First-principles data

At the HSE06+SOC level, electrons in Ag3Hg2In3Te8 (P-4) shows a Seebeck coefficient at 600 K (doping 1e+18 per cm³) of -234 μV/K and a Seebeck coefficient at 600 K (doping 1e+19 per cm³) of -95 μV/K. At the r2SCAN+SOC level, conduction electrons in Sr3Lu4O9 (R3) shows a Seebeck coefficient at 600 K (doping 1e+18 per cm³) of -475 μV/K, a Seebeck coefficient at 600 K (doping 1e+19 per cm³) of -280 μV/K and a Seebeck coefficient at 600 K (doping 1e+20 per cm³) of -112 μV/K. According to r2SCAN+SOC, conduction electrons in Nb2Co2InSb (I-42d) (remark: The undoped crystal's own electrons and holes change the coefficient by 10 μV/K or more up to 10¹⁸ per cm³ at 600 K and up to 10¹⁹ at 900 K, and the second set's often at heavier doping and lower temperature too. Those values hang on the gap, and on giving electrons and holes the same relaxation time. HSE06 gives these bands a gap of 0.89 eV) has a Seebeck coefficient at 600 K (doping 1e+18 per cm³) of -709 μV/K, a Seebeck coefficient at 600 K (doping 1e+19 per cm³) of -530 μV/K, a Seebeck coefficient at 600 K (doping 1e+20 per cm³) of -334 μV/K and a Seebeck coefficient at 600 K (doping 1e+21 per cm³) of -158 μV/K. According to r2SCAN+SOC, electrons in LaAuO (P4/nmm) (remark: The undoped crystal's own electrons and holes change the coefficient by 10 μV/K or more up to 10¹⁹ per cm³ at 600 K and up to 10¹⁹ at 900 K, and the second set's often at heavier doping and lower temperature too. Those values hang on the gap, and on giving electrons and holes the same relaxation time. r2SCAN usually makes a gap too narrow. HSE06 gives these bands a gap of 0.34 eV) has a Seebeck coefficient at 600 K (doping 1e+18 per cm³) of -306 μV/K, a Seebeck coefficient at 600 K (doping 1e+19 per cm³) of -384 μV/K, a Seebeck coefficient at 600 K (doping 1e+20 per cm³) of -199 μV/K and a Seebeck coefficient at 600 K (doping 1e+21 per cm³) of -37 μV/K. At the HSE06+SOC level, mobile holes (h⁺) in MgNb4O10 (P1) shows a Seebeck coefficient at 600 K (doping 1e+18 per cm³) of 760 μV/K, a Seebeck coefficient at 600 K (doping 1e+19 per cm³) of 561 μV/K, a Seebeck coefficient at 600 K (doping 1e+20 per cm³) of 363 μV/K and a Seebeck coefficient at 600 K (doping 1e+21 per cm³) of 167 μV/K. According to r2SCAN+SOC, holes in BeAl2SiN4 (I-42m) has a Seebeck coefficient at 600 K (doping 1e+18 per cm³) of 823 μV/K, a Seebeck coefficient at 600 K (doping 1e+19 per cm³) of 625 μV/K, a Seebeck coefficient at 600 K (doping 1e+20 per cm³) of 427 μV/K and a Seebeck coefficient at 600 K (doping 1e+21 per cm³) of 233 μV/K. According to HSE06+SOC, mobile holes (h⁺) in Ba2Ta2O7 (Cmcm) has a Seebeck coefficient at 600 K (doping 1e+18 per cm³) of 766 μV/K, a Seebeck coefficient at 600 K (doping 1e+19 per cm³) of 568 μV/K, a Seebeck coefficient at 600 K (doping 1e+20 per cm³) of 371 μV/K and a Seebeck coefficient at 600 K (doping 1e+21 per cm³) of 188 μV/K. At the r2SCAN+SOC level, mobile holes (h⁺) in Ag2CdSiSe2S2 (Fmm2) (remark: The undoped crystal's own electrons and holes change the coefficient by 10 μV/K or more up to 10¹⁸ per cm³ at 900 K, and the second set's often at heavier doping and lower temperature too. Those values hang on the gap, and on giving electrons and holes the same relaxation time. r2SCAN usually makes a gap too narrow. HSE06 gives these bands a gap of 1.54 eV) shows a Seebeck coefficient at 600 K (doping 1e+18 per cm³) of 649 μV/K, a Seebeck coefficient at 600 K (doping 1e+19 per cm³) of 452 μV/K, a Seebeck coefficient at 600 K (doping 1e+20 per cm³) of 259 μV/K and a Seebeck coefficient at 600 K (doping 1e+21 per cm³) of 100 μV/K. At the HSE06+SOC level, conduction electrons in Zr3SnO8 (P-43m) shows a Seebeck coefficient at 600 K (doping 1e+18 per cm³) of -771 μV/K, a Seebeck coefficient at 600 K (doping 1e+19 per cm³) of -573 μV/K, a Seebeck coefficient at 600 K (doping 1e+20 per cm³) of -378 μV/K and a Seebeck coefficient at 600 K (doping 1e+21 per cm³) of -201 μV/K. According to r2SCAN+SOC, conduction electrons in HfTi2N4 (Cmcm) (remark: The undoped crystal's own electrons and holes change the coefficient by 10 μV/K or more up to 10²⁰ per cm³ at 300 K, up to 10²⁰ at 600 K and up to 10²¹ at 900 K, and the second set's often at heavier doping and lower temperature too. Those values, of which some even have their sign reversed, hang on the overlap, and on giving electrons and holes the same relaxation time. r2SCAN can close a real gap. HSE06 gives these bands no gap) has a Seebeck coefficient at 600 K (doping 1e+18 per cm³) of 2 μV/K, a Seebeck coefficient at 600 K (doping 1e+19 per cm³) of 2 μV/K, a Seebeck coefficient at 600 K (doping 1e+20 per cm³) of -1 μV/K and a Seebeck coefficient at 600 K (doping 1e+21 per cm³) of -34 μV/K. At the HSE06+SOC level, conduction electrons in Ca3Ni7B2 (R-3m) shows a Seebeck coefficient at 600 K (doping 1e+18 per cm³) of -29 μV/K, a Seebeck coefficient at 600 K (doping 1e+19 per cm³) of -29 μV/K, a Seebeck coefficient at 600 K (doping 1e+20 per cm³) of -31 μV/K and a Seebeck coefficient at 600 K (doping 1e+21 per cm³) of -35 μV/K. At the r2SCAN+SOC level, mobile holes (h⁺) in MgZn2O3 (Immm) shows a Seebeck coefficient at 600 K (doping 1e+18 per cm³) of 804 μV/K, a Seebeck coefficient at 600 K (doping 1e+19 per cm³) of 606 μV/K, a Seebeck coefficient at 600 K (doping 1e+20 per cm³) of 409 μV/K and a Seebeck coefficient at 600 K (doping 1e+21 per cm³) of 224 μV/K.